Calculated properties

molybdic anhydride-II (P2₁/m), orbitals: Mo O
functional: r2SCAN+rVV10
computed excess of a free layer's least direct gap over its band gap: 0.90 eV
depth of a free layer's highest filled level below the vacuum's: 8.86 eV
step in the vacuum level across a free layer: 0.00 eV
computed excess of a free layer's band gap over the crystal's: -0.11 eV
net moment of a free layer: 0 μB per nm²